CsNaTiO3 [Cmcm] by r2SCAN meta-GGA → volume 15.8 Å^3/atom
TlSeH [P2_1/m] by r2SCAN meta-GGA → E_f -0.24 eV atom⁻¹
HfZrAs [I4/mmm] by r2SCAN meta-GGA → net magnetization 0.00 μ_B/atom
Zn4SbPI2 [I-4], gap: G0W0, wavelength: 1550, thickness: 500 by r2SCAN+rVV10 → theoretical Kane parameter E_p for the transition across the lowest direct bandgap 6.74 eV
MgMn2Sb2 [P-3m1] by r2SCAN+rVV10, averaged at 300 K → ⟨m_h*⟩ 0.86 m0
ordered Ga0.5Al0.5F3 [C2/m] by r2SCAN+rVV10 → static ε_r 4.7
InGa2Se3 [C2/m] by r2SCAN+rVV10 with independent particles and HSE06's gap, at long wavelengths → long-wavelength birefringence in the independent-particle approximation 0.060, static refractive index in the independent-particle approximation 2.69
MgNiAs [Pnma] by r2SCAN, from the optical spectrum → Drude plasma frequency 3.82 eV